Calculated properties

crystal, space group, system, functional, remark, result
"ML MoS2:Cl (Cl in place of S, 2.9 per nm²)", -, "recoil ejection of MoCl2 from the surface, outward-normal kick to the whole MoCl2 group incl. shared ligands, 4 Mo-S and 4 Cl-Mo bonds to the surface, Mo 1.90 Å below the highest atom, 1.40 nm² cell, 0 K, one trajectory, 13.12 eV recoil", r2SCAN molecular dynamics, -, magnetic moment within the MoCl2's atomic spheres (at 159.54 fs) 3.12 μB; magnetic moment within the MoCl2's atomic spheres (at 199.58 fs) 3.32 μB; magnetic moment within the MoCl2's atomic spheres (at 242.05 fs) 3.37 μB; magnetic moment within the MoCl2's atomic spheres (at 297.26 fs) 3.34 μB
wurtzite GaN, P63mc, "In on Ga's site next to a vacancy of Ga, charge -1, spin 1, about Cs symmetry, nucleus: Ga with 4 N at 1.92 to 1.95 Å, 1.92 Å from the atom with the most spin, mean of 2 alike", HSE06 hybrid DFT, -, quadrupole coupling eQVzz/h of ⁶⁹Ga 11.8 MHz; field-gradient asymmetry η 0.37; net spin on the atom (in its Voronoi cell) -0.005 electrons; net s spin on the atom (in its PAW sphere) -0.006 electrons; net p spin on the atom (in its PAW sphere) -0.011 electrons; net d spin on the atom (in its PAW sphere) 0.009 electrons
a-In–Ga–Zn–O with cation ratio In:Ga:Zn = 1:1:2, -, "O atom (bonded to 1 In and 2 Zn at 1.89 to 2.13 Å), quenched sample no. 8, free of defects", HSE06 on r2SCAN geometries, such values missed their lab check; a learned potential made the glass, quadrupole coupling C_Q of ¹⁷O -2.95 MHz
adsorbate-free W (110) facet, -, "Zr atom (bonded to 4 Cl, and to 4 W of the surface) of intact adsorbed ZrCl4, 0.88 nm⁻² coverage", r2SCAN+rVV10, "partly dissociated, with a bond stretched by over 18%", shortest bond length Zr-Cl 2.50 Å; longest bond length Zr-Cl 2.94 Å; shortest bond length Zr-W (to the surface) 2.74 Å; longest bond length Zr-W (to the surface) 3.12 Å; height above the adsorbate-free surface's top heavy atom 2.3 Å
a (111) superlattice of rock-salt MgO and BeO, -, "4 and 2 cation planes in turn, stress-free, space group P21/m, pseudocubic axes a ≤ b ≤ c, single domain at 0 K and fixed strain", r2SCAN+rVV10 with PBEsol's Born charges and ε∞, "not checked against measurements; r2SCAN+rVV10 misses the rise in permittivity seen in real (Be,Mg)O films", lowest principal static permittivity 7.44; middle principal static permittivity 8.57; highest principal static permittivity 11.1
Si-O bond breaking by F⁻(aq) in SiO2 modeled as a Si(OH)F2-OSiH3 cluster, -, "extra explicit waters: 4, etchant: 1 M, mechanism: associative", PBE0-D3(BJ)/SMD//B3LYP-D4, this method missed its lab check; the change with temperature is unreliable, "log10 of the Eyring rate per bond in s⁻¹ (80 °C, 1 mol/L of etchant) 3.5"
"InGaZnO4 (amorphous, quench rate = 270 K/ps)", -, "O atom (neighbours Zn at 1.89 Å (which has 4 O), Zn at 1.90 Å (4 O), Zn at 1.99 Å (4 O), Zn at 2.10 Å (5 O)), quenched sample no. 6, free of defects, convolved with a 1 eV broadening function, energies calibrated on the observed peak of ZnO", r2SCAN with a full core hole, not checked against measurements; a learned potential made the glass, peak cross-section of the O K-edge absorption (1st of 3 peaks) 0.77 Mb; peak cross-section of the O K-edge absorption (2nd of 3 peaks) 1.08 Mb; peak cross-section of the O K-edge absorption (3rd of 3 peaks) 0.52 Mb
extra Si atom at an interstitial site near the SiO2/Si3N4 interface, -, "2.4 Å inside amorphous Si3N4 from interface 1, 2×N + 1×O + 1×Si bonding in charge state +2, 2×N + 1×Si in charge state -2", HSE06 hybrid DFT, one site in one model; includes a wider rearrangement of the stack; the defect moves or rebonds away from this site; its depth differs with its charge; this method missed its lab check, effective correlation energy U (charge 0) 1.80 eV; effective correlation energy U (charge -1) -0.05 eV
clean Ge(100)-p(2×2) surface with asymmetric dimers, -, "C atom (bonded to 2 H and C, and to Ge of the surface; one of 2 alike) of intact adsorbed C2H4, 0.78 nm⁻² coverage", PBEsol ΔSCF on r2SCAN+rVV10 geometries, -, "core-level C 1s binding energy (from the vacuum level of the adsorbate-free surface, calibrated to one measured line) 288.62 eV"
Ti2N, "P42/mnm, #136", "interstitial Cl, other low-energy Cl position, 6 Ti + 2 N coordination, distance to nearest ideal Ti site 1.77 Å", r2SCAN meta-GGA, -, shortest Cl-Ti distance 2.22 Å; shortest Cl-N distance 2.61 Å
HfZrO4, "Pc, #7", "pair made of a La atom occupying a Zr lattice site and an O vacancy defect, 1Hf+2Zr-coordinated O site (mean 2.11 Å), net spin polarization 0 μB in the -1 charge state and 1 μB in the -2 charge state", r2SCAN meta-GGA, one charge is never the lowest (negative U); such energies were too low in their lab check, vertical photoionization energy (electron release from charge -2) 0.86 eV
rhombohedral perovskite LaAlO3, -, interstitial Li, r2SCAN meta-GGA, -, Bader charge of the Li atom (defect charge +1) 0.85 e
reaction Mo((CH3)3CN)2Cl2* → Mo(CH3C(CH2)(CH3)N)((CH3)3CN)Cl2* + H* on Mo(110) precovered with 2.3 (CH3)3CN per nm², -, lateral cell area: 1.75 nm², harmonic transition-state theory on RPBE//rev-vdW-DF2, "it may split as it lands; may be too fast, as any rise to the separated fragments isn't counted; the reactant is unbound in this method, so this means little", log10 of the forward rate constant in s⁻¹ (200 °C) 5.5; log10 of the forward rate constant in s⁻¹ (300 °C) 6.8; log10 of the forward rate constant in s⁻¹ (400 °C) 7.8
V_O + 2 F near the m-HfO2(001)/a-SiO2 interface, -, "0.8 Å inside the m-HfO2 layer, measured from interface 2", r2SCAN meta-GGA, one site in one model; a lower state of another sort isn't counted; not checked against measurements, binding energy (positive if bound) relative to 2 free F atoms (Fermi level at the VBM of monoclinic HfO2) 6.99 eV; binding energy (positive if bound) relative to 2 free F atoms (Fermi level at mid-gap of monoclinic HfO2) 11.58 eV
CdF2(111), -, "reaction Cd* + 2 F* + Zn(C2H5)2(g) → Cd vacancy + CdF(C2H5)(g) + ZnF(C2H5)(g) at a top Cd atom (originally bonded to 7 F), 1.50 nm² cell", HSE06-D3(BJ)//r2SCAN+rVV10, r2SCAN+rVV10 missed its lab check on which materials etch, overall reaction energy per atom removed 3.44 eV
zinc-blende GaAs, -, "pair made of a C atom occupying an As lattice site and a Si atom occupying a Ga lattice site, ground-state configuration in each charge state", HSE06 hybrid DFT, -, change in formation energy at a hydrostatic volume change of -1.5% (charge 0) -233 meV; change in formation energy at a hydrostatic volume change of +1.5% (charge 0) 224 meV; change in formation energy at -2% biaxial strain in the (001) plane in the most favourable orientation (charge 0) -361 meV; change in formation energy at +2% biaxial strain in the (001) plane in the most favourable orientation (charge 0) 339 meV; change in formation energy at -1% strain under uniaxial stress along [110] in the most favourable orientation (charge 0) -92 meV; change in formation energy at +1% strain under uniaxial stress along [110] in the most favourable orientation (charge 0) 79 meV
amorphous In-Ga-Zn oxide (In:Ga:Zn = 1:3:2), -, "O atom (bonded to 1 In and 2 Ga; 3.78 Å from the defect) at interstitial H (charge -1; as H on metal; nearest metals In at 1.9 Å, Ga at 1.9 Å, Zn at 2.0 Å, Ga at 3.1 Å and Ga at 3.3 Å)", r2SCAN meta-GGA, "not checked against measurements; a learned potential made the glass; usually not the lowest form at this charge; without the cell's charged background, about 0.2 eV higher per unit of positive charge; with the core hole its sign may differ", initial-state O 1s binding-energy shift (relative to its element's mean in the defect-free film) -0.09 eV; initial-state O 1s binding-energy shift (relative to the same atom without the defect) -0.16 eV
a-In–Ga–Zn–O with cation ratio In:Ga:Zn = 10:1:1, -, "Ga atom (with a share of the trapped electrons; neighbours O at 1.89, 1.89 and 1.95 Å; nearest metal In at 2.88 Å; 1.5 Å from the defect) at an O vacancy (charge 0; the missing O was bonded to 3 In and 1 Ga; nearest metals Ga at 1.5 Å, In at 2.2 Å, In at 2.2 Å, In at 2.8 Å and In at 3.6 Å)", r2SCAN meta-GGA, a learned potential made the glass; the structure isn't a minimum in HSE06; includes a lasting rearrangement of the glass, gain of s electrons in the atom's sphere (relative to the same atom without the defect) 0.13
reaction Ru(PhEt)(chd)* → Ru(cyclo[CH2CHCHCHCHCH])(PhEt)* + H* on Ru(10-15) precovered with 1.2 PhEt per nm², -, "1.69 nm² cell, PhEt: ethylbenzene, chd: 1,3-cyclohexadiene", r2SCAN+rVV10//rev-vdW-DF2, "the same calculation in rev-vdW-DF2 missed its lab check on clean surfaces' barriers; an adsorbate's ring lies on the surface, and has nearly left its metal", activation barrier from the adsorbed reactant 0.37 eV
one W adatom at the triangular-microfaceted B step of the Ir(111) surface, -, -, RPBE, "the same calculation in r2SCAN+rVV10 missed its lab check on metal adatoms; the adatom is metastable, as it's lower once it enters or rearranges the surface", "adsorption energy at the step's foot, from the free atom (negative if bound) -7.070 eV"
4H-SiC, -, "pair made of a Ga atom occupying a Si lattice site and a Mg atom occupying a Si lattice site, 4H polytype, charge -1, Cs symmetry, local vibrational mode: the 2nd highest of 3, mostly of atoms other than the defect's Mg, in a phonon gap", r2SCAN meta-GGA, "its lab check passed, but had no case like this; the ground state's spin is unsure", harmonic wavenumber 687 cm-1; harmonic wavenumber (²⁶Mg in place of ²⁴Mg at the defect's Mg) 686 cm-1; harmonic wavenumber (¹³C in place of ¹²C at a C 2.10 Å from the defect's Mg) 671 cm-1
a-In–Ga–Zn–O with cation ratio In:Ga:Zn = 5:1:6, -, "O atom (bonded to 1 In, 1 Ga and 2 Zn; 2.71 Å from the defect) at an O vacancy holding one H (charge +1; as H on metal; the missing O was bonded to 2 In and 2 Zn; nearest metals Zn at 2.0 Å, In at 2.1 Å, In at 2.1 Å, Ga at 3.7 Å and Ga at 3.7 Å)", LAK on r2SCAN geometries, such values missed their lab check; a learned potential made the glass; includes a lasting rearrangement of the glass, quadrupole coupling C_Q of ¹⁷O -3.54 MHz
TaC, "Fm-3m, #225", "Na atom occupying a Ta lattice site, chemical potentials bounded by the elemental phases or spontaneous vacancy formation, competing compounds not considered", optB86b-vdW on r2SCAN geometries, not checked against measurements, "solution energy (Ta-rich, Na from bulk Na) 2.33 eV; solution energy (C-rich, Na from bulk Na) 1.73 eV"
cubic diamond (C), -, "pair made of an As substitutional and a Mg substitutional, charge 0, spin 1/2, about C3v symmetry, nucleus: C with 4 C at 1.52 to 1.55 Å, 2.79 Å from the atom with the most spin, mean of 3 alike", HSE06 hybrid DFT, -, isotropic ¹³C hyperfine coupling a 9.03 MHz; axial ¹³C hyperfine coupling b (A∥ = a + 2b) 1.76 MHz; net spin on the atom (in its Voronoi cell) 0.013 electrons; net s spin on the atom (in its PAW sphere) 0.001 electrons; net p spin on the atom (in its PAW sphere) 0.008 electrons